Simulation summary

crystal	symmetry	method	result
Sn5PbO8	P2/m	r²SCAN	average nearest-neighbor distance around Pb (CN = 6) 2.201 Å; average nearest-neighbor distance around Sn (CN = 6) 2.525 Å
PbSnCaSrTe4	P2/m, monoclinic	HSE	average nearest-neighbor distance around Pb (CN = 6) 3.290 Å